Calculated properties

crystal; symmetry; theory; remark; lowest optical phonon at the zone centre (negative if imaginary) [cm⁻¹]
TiSc3O; Pm-3m; HSE06; not the ground state; 204.6
ZnCd2Sb2; P3m1; PET-MAD-S 1.6 (machine-learned potential); -; 41.37